Computed values

LAK ΔSCF on r2SCAN geometries predicts that an In atom (neighbours O at 2.05, 2.06, 2.10 and 2.11 Å; nearest metal Zn at 3.07 Å; 2.53 Å from the defect) at an O vacancy (charge +2; the missing O was bonded to 1 In, 1 Ga and 1 Zn; nearest metals Ga at 2.1 Å, In at 2.5 Å, Zn at 2.5 Å, In at 3.3 Å and Ga at 3.4 Å) in low-density a-InGaZnO4 model with ρ = 4.75 g·cm⁻³ (remark: not checked against measurements; a learned potential made the glass; without the cell's charged background, about 0.2 eV higher per unit of positive charge) has a core-level In 3d binding-energy shift (relative to its element's mean in the defect-free film) of 0.78 eV.